## K2NiF4-type MgRb2F4 in I4/mmm, no. 139, electrons
r²SCAN+SOC results
highest power factor normalised by the relaxation time at room temperature: 3.0 ×10¹⁰ W/(m K² s)
highest power factor normalised by the relaxation time at 600 K: 8.2 ×10¹⁰ W/(m K² s)
highest power factor normalised by the relaxation time at 900 K: 15 ×10¹⁰ W/(m K² s)

## niobium rhodium gallium antimonide Nb2Rh2GaSb in I-42d, no. 122, holes
r²SCAN+SOC results
remark: The undoped crystal's own electrons and holes change the coefficient by 10 μV/K or more up to 10¹⁸ per cm³ at 600 K and up to 10¹⁹ at 900 K, and the second set's often at heavier doping and lower temperature too. Those values, of which some even have their sign reversed, hang on the gap, and on giving electrons and holes the same relaxation time. HSE06 gives these bands a gap of 0.91 eV
maximum power factor divided by relaxation time at room temperature with a Seebeck coefficient magnitude of at least 100 μV/K: 6.8 ×10¹⁰ W/(m K² s)

## Ru2SbAs3 in Pm, no. 6, holes
HSE06+SOC results
maximum power factor divided by relaxation time at room temperature with a Seebeck coefficient magnitude of at least 100 μV/K: 12 ×10¹⁰ W/(m K² s)

## lanthanum vanadium oxide LaV3O9 in C2221, no. 20, holes
r²SCAN+SOC results
highest power factor normalised by the relaxation time at room temperature: 14 ×10¹⁰ W/(m K² s)
highest power factor normalised by the relaxation time at 600 K: 18 ×10¹⁰ W/(m K² s)
highest power factor normalised by the relaxation time at 900 K: 17 ×10¹⁰ W/(m K² s)

## Be2TeSe in I-42d, electrons
r²SCAN+SOC results
highest power factor normalised by the relaxation time at room temperature: 9.4 ×10¹⁰ W/(m K² s)
highest power factor normalised by the relaxation time at 600 K: 26 ×10¹⁰ W/(m K² s)
highest power factor normalised by the relaxation time at 900 K: 45 ×10¹⁰ W/(m K² s)

## magnesium zinc telluride MgZnTe2 in P-4m2, no. 115, electrons
HSE06+SOC results
maximum power factor divided by relaxation time at room temperature with a Seebeck coefficient magnitude of at least 100 μV/K: 1.6 ×10¹⁰ W/(m K² s)
maximum power factor divided by relaxation time at 600 K with a Seebeck coefficient magnitude of at least 100 μV/K: 12 ×10¹⁰ W/(m K² s)
maximum power factor divided by relaxation time at 900 K with a Seebeck coefficient magnitude of at least 100 μV/K: 33 ×10¹⁰ W/(m K² s)

## Sn2Zn2AsP3 in C2, no. 5, electrons
r²SCAN+SOC results
maximum power factor divided by relaxation time at room temperature with a Seebeck coefficient magnitude of at least 100 μV/K: 1.1 ×10¹⁰ W/(m K² s)
maximum power factor divided by relaxation time at 600 K with a Seebeck coefficient magnitude of at least 100 μV/K: 51 ×10¹⁰ W/(m K² s)

## KSnAs in P63mc, holes
r²SCAN+SOC results
remark: The undoped crystal's own electrons and holes change the coefficient by 10 μV/K or more up to 10¹⁸ per cm³ at 900 K, and the second set's often at heavier doping and lower temperature too. Those values hang on the gap, and on giving electrons and holes the same relaxation time. r2SCAN usually makes a gap too narrow. HSE06 gives these bands a gap of 0.87 eV
highest power factor normalised by the relaxation time at room temperature: 5.9 ×10¹⁰ W/(m K² s)
highest power factor normalised by the relaxation time at 600 K: 14 ×10¹⁰ W/(m K² s)
highest power factor normalised by the relaxation time at 900 K: 22 ×10¹⁰ W/(m K² s)